First-principles data

Calculations on Ba2ZnP2 [Ibam] with r2SCAN with spin-orbit coupling yield an electronic band gap E_g at the r²SCAN+SOC level of 0.89 eV.
With r2SCAN, we obtain for Cr₂O₅ [C2/c, no. 15] a magnetic moment per atom of 0.00 μ_B/atom.
With r2SCAN, we obtain for LiHgO [R-3m] a formation energy per atom of -1.17 eV per atom.
Calculations on NaPO₃NH₃ [P6₃, no. 173] with r2SCAN yield a density of 2.31 g/cc, an energy relative to competing phases of -19 meV per atom and an E_coh of 4.29 eV per atom.
Calculations on rhombohedral KNbO3 [R3m] with HSE06 yield a calculated minimum direct band gap of 4.63 eV.
Calculations on SbAsF₈ [P1, no. 1] with rev-vdW-DF2 yield a density of 3.55 g/cc.
With r2SCAN+rVV10, we obtain for Be4OF6 [Pmn21] a magnetic moment per atom of 0.00 μ_B/atom.
Calculations on NaPrSnO₄ [Pmc2₁, no. 26] with r2SCAN yield a density of 6.01 g/cc and an energy relative to competing phases of 86 meV per atom.